Task: estimate the revTPSS result for NbW4TiC6 in P-6m2.
Answer: volume 10.6 Å³/atom